DFT results

r²SCAN, for the best-conducting or the mean polarisation run on tantalum monoboride (TaB) [Cmcm] finished: energy of the lowest plasmon for the best-conducting or the mean polarisation = 23.39 eV
PBEsol, for the best-conducting or the mean polarisation run on SrZn4Al [Cmmm], wavelength: 532, thickness: 10 finished: energy of the lowest plasmon for the best-conducting or the mean polarisation = 11.75 eV
r²SCAN+rVV10, for the best-conducting or the mean polarisation run on LuYRh4 [F-43m] finished: energy of the lowest plasmon for the best-conducting or the mean polarisation = 10.03 eV
r²SCAN, for the best-conducting or the mean polarisation run on Rb2Na3Mg2Sb6 [P4mm] finished: energy of the lowest plasmon for the best-conducting or the mean polarisation = 2.63 eV
r²SCAN, for the best-conducting or the mean polarisation run on 1T-lithium titanium disulfide finished: energy of the lowest plasmon for the best-conducting or the mean polarisation = 1.50 eV
r²SCAN, for the best-conducting or the mean polarisation run on Ca2Tl3In [P-3m1] finished: energy of the lowest plasmon for the best-conducting or the mean polarisation = 10.43 eV
PBE, for the best-conducting or the mean polarisation run on Ca2PdIn [Fm-3m], wavelength: 633, thickness: 10 finished: energy of the lowest plasmon for the best-conducting or the mean polarisation = 9.90 eV
r²SCAN, for the best-conducting or the mean polarisation run on YGeS [P4/nmm], wavelength: 633, thickness: 10 (remark: above a zero of ε1 at 2.74 eV that is too damped to count) finished: energy of the lowest plasmon for the best-conducting or the mean polarisation = 17.44 eV
r²SCAN, for the best-conducting or the mean polarisation run on Y2RuIn [P4/mmm] (remark: above a zero of ε1 at 1.06 eV that is too damped to count) finished: energy of the lowest plasmon for the best-conducting or the mean polarisation = 12.26 eV
r²SCAN, for the best-conducting or the mean polarisation run on Pt2Au3Al10 [Immm] finished: energy of the lowest plasmon for the best-conducting or the mean polarisation = 2.66 eV
r²SCAN+rVV10, for the best-conducting or the mean polarisation run on Rb2BiSe6 [R-3] (remark: above a zero of ε1 at 0.42 eV that is too damped to count) finished: energy of the lowest plasmon for the best-conducting or the mean polarisation = 7.52 eV
r²SCAN, for the best-conducting or the mean polarisation run on CaPd2Ge2 [I4/mmm] finished: energy of the lowest plasmon for the best-conducting or the mean polarisation = 14.46 eV
r²SCAN+rVV10, for the best-conducting or the mean polarisation run on thallium monotelluride (TlTe) [Pm-3m] finished: energy of the lowest plasmon for the best-conducting or the mean polarisation = 2.30 eV
r²SCAN+rVV10, for the best-conducting or the mean polarisation run on Ti2Ni2In [P4/mbm] finished: energy of the lowest plasmon for the best-conducting or the mean polarisation = 14.51 eV
r²SCAN, for the best-conducting or the mean polarisation run on yttrium hexaboride (YB6) [Pm-3m] finished: energy of the lowest plasmon for the best-conducting or the mean polarisation = 1.90 eV
r²SCAN, for the best-conducting or the mean polarisation run on CaCuSi [P63/mmc] finished: energy of the lowest plasmon for the best-conducting or the mean polarisation = 3.38 eV
r²SCAN, for the best-conducting or the mean polarisation run on ScGa2Al3 [P4/mmm] finished: energy of the lowest plasmon for the best-conducting or the mean polarisation = 15.20 eV
PBEsol, for the best-conducting or the mean polarisation run on Ca2Pt2Al [C2/c], wavelength: 633, thickness: 10 finished: energy of the lowest plasmon for the best-conducting or the mean polarisation = 11.10 eV
r²SCAN, for the best-conducting or the mean polarisation run on CaF2-type nickel disilicide (remark: above a zero of ε1 at 1.45 eV that is too damped to count) finished: energy of the lowest plasmon for the best-conducting or the mean polarisation = 20.03 eV
r²SCAN, for the best-conducting or the mean polarisation run on LiAuBi [F-43m] finished: energy of the lowest plasmon for the best-conducting or the mean polarisation = 1.68 eV
r²SCAN, for the best-conducting or the mean polarisation run on sudburyite (palladium monoantimonide) [P63/mmc] finished: energy of the lowest plasmon for the best-conducting or the mean polarisation = 15.25 eV
r²SCAN+rVV10, for the best-conducting or the mean polarisation run on Ti2PbC [P63/mmc] finished: energy of the lowest plasmon for the best-conducting or the mean polarisation = 15.70 eV
r²SCAN, for the best-conducting or the mean polarisation run on NaPt3AlGe [Imm2] finished: energy of the lowest plasmon for the best-conducting or the mean polarisation = 17.13 eV
r²SCAN, for the best-conducting or the mean polarisation run on NbSiTe [P4/nmm] finished: energy of the lowest plasmon for the best-conducting or the mean polarisation = 19.02 eV